According to r2SCAN+D4, (C₄H₈O₂)(Br₂) (C2/m) has a calculated smallest direct band-gap energy E_g,dir of 2.49 eV.